DFT results

Q: What does r2SCAN+rVV10 give for the reaction Mo(MeCp)(CO)2(NO) → Mo(MeCp)(CO)(NO)* + CO (Mo(MeCp)(CO)2(NO) = dicarbonyl(methylcyclopentadienyl)(nitrosyl)molybdenum) on a-SiO2 (4.1 OH/nm²) (1.45 nm² cell) (remark: this method missed its lab check on barriers; a lower path may exist; one patch of a glass that a learned potential made; the slab has a lower form)?
A: The activation barrier (from the adsorbed state) is 1.97 eV and the transition-state energy (relative to the separated reactants) is 0.80 eV.